orthorhombic Na$_{3}$Sb [Pmm2], +1.6% uniaxial strain parallel to [010] / DFT-r2SCAN / longest distance from Na to its first shell of neighbours: 3.715 Å / mean transverse strain: -0.395 %
Na2Bi2S3Se [Imm2], -2.4% uniaxial strain along [010] / DFT-PBE / longest distance from Na to its first shell of neighbours: 3.226 Å / mean transverse strain: 0.490 %
orthorhombic NaOH, -0.5% uniaxial strain parallel to [100] / DFT-PBE / longest distance from Na to its first shell of neighbours: 2.442 Å / mean transverse strain: 0.122 %
orthorhombic Na$_{6}$Cl$_{5}$Br [Cmmm], -1.5% (010) biaxial strain / DFT-PBE / longest distance from Na to its first shell of neighbours: 2.982 Å / strain normal to the (010) plane: 0.753 %
triclinic Na$_{2}$LiNi$_{3}$O$_{6}$ [P$\bar{1}$], -4.5% (010) biaxial strain / DFT-PBEsol / longest distance from Na to its first shell of neighbours: 2.318 Å / strain normal to the (010) plane: 4.074 %
monoclinic Na$_{2}$H$_{3}$CO$_{4}$F [P2$_{1}$/m], +2% (010) biaxial strain / DFT-r2SCAN / longest distance from Na to its first shell of neighbours: 2.525 Å / strain normal to the (010) plane: -0.876 %
orthorhombic Na$_{3}$SbAs$_{2}$Cl$_{2}$ [Fmm2], under an applied pressure of 4.5 GPa / DFT-PBEsol / longest distance from Na to its first shell of neighbours: 3.286 Å / change in volume: -12.12 %
orthorhombic Na$_{3}$BiO$_{4}$ [Cmmm], -2.4% (001) biaxial strain / DFT-PBEsol / longest distance from Na to its first shell of neighbours: 2.563 Å / strain normal to the (001) plane: 0.986 %
NaLuTi2O6 [Amm2] / DFT-PBE / longest distance from Na to its first shell of neighbours: 2.746 Å
orthorhombic Ag$_{2}$Na$_{2}$Cl$_{3}$Br [Pmm2], +1.6% (001) biaxial strain / DFT-PBE / longest distance from Na to its first shell of neighbours: 2.997 Å / strain normal to the (001) plane: -1.521 %
monoclinic Na$_{2}$AgBi$_{3}$S$_{6}$ [C2/m], +0.5% (001) biaxial strain / DFT-PBE / longest distance from Na to its first shell of neighbours: 2.960 Å / strain normal to the (001) plane: -0.558 %
Na2HPO4 [P21], -0.5% uniaxial strain along [010] / DFT-r2SCAN / longest distance from Na to its first shell of neighbours: 2.780 Å
T1-phase NaNbO$_{3}$ [Cmcm], -4.5% (001) biaxial strain / DFT-PBEsol / longest distance from Na to its first shell of neighbours: 2.977 Å / strain normal to the (001) plane: 2.251 %
orthorhombic Na$_{2}$AgCuO$_{4}$ [Amm2], +1% (100) biaxial strain / DFT-PBE / longest distance from Na to its first shell of neighbours: 2.628 Å / strain normal to the (100) plane: -0.206 %
orthorhombic Na$_{2}$TeO$_{3}$ [Pma2], +0.75% uniaxial strain parallel to [100] / DFT-PBEsol / longest distance from Na to its first shell of neighbours: 2.510 Å / mean transverse strain: -0.182 %
NaLaTi2O6 [Amm2], +1.2% biaxial strain in the (010) plane / DFT-PBEsol / longest distance from Na to its first shell of neighbours: 2.885 Å / strain normal to the (010) plane: -0.895 %
NaAuCl2 [Amm2] / DFT-PBEsol / longest distance from Na to its first shell of neighbours: 3.059 Å
monoclinic Na$_{2}$In$_{2}$GeS$_{6}$ [Cc], +0.75% uniaxial strain parallel to [100] / DFT-PBE / longest distance from Na to its first shell of neighbours: 3.106 Å / mean transverse strain: -0.305 %
monoclinic NaFeO$_{2}$ [C2/m], +2.4% (100) biaxial strain / DFT-PBE / longest distance from Na to its first shell of neighbours: 2.469 Å / strain normal to the (100) plane: -1.674 %
monoclinic NaLiTaNbO$_{6}$ [C2], +2% (100) biaxial strain / DFT-PBE / longest distance from Na to its first shell of neighbours: 2.483 Å / strain normal to the (100) plane: -0.867 %
monoclinic Na$_{3}$Bi$_{2}$ [C2/c], +1.2% uniaxial strain parallel to [100] / DFT-PBEsol / longest distance from Na to its first shell of neighbours: 4.012 Å / mean transverse strain: -0.353 %